Simulation summary

GFN1-xTB (tight binding) gives 21R-SiC (+2.4% biaxial strain in the (0001) plane) a mean electron effective mass of 0.58 electron masses. In the lab, unstrained SiC (phase not stated) shows an electron mass of 0.6 m_e.

DFT (PBEsol) predicts that Pb2ZrGeO6 in Amm2 (-2.4% biaxial strain in the (100) plane) has an energy relative to the unstrained cell of 7.310 meV/atom and a mean in-plane stress, positive in tension of -3.503 GPa.